When Si at the Al position neighboring N at the O position in theta-aluminium oxide (space group C2/m) (charge +1, spin 1/2, on the Al site with 4 O at a mean 1.77 Å and the O site with 3 Al at a mean 1.79 Å, about C1 symmetry, nucleus: O with 3 Al at 1.77 to 1.88 Å, 2.58 Å from the atom with the most spin) is calculated with HSE, the smallest-magnitude principal value of the ¹⁷O hyperfine tensor is -10.7 MHz, the principal component of A(¹⁷O) with the second-largest magnitude is -10.8 MHz, the ¹⁷O HFC principal value Aii (greatest in magnitude) is -45.3 MHz and the core-polarization contribution to the ¹⁷O isotropic hyperfine coupling constant is 9.23 MHz.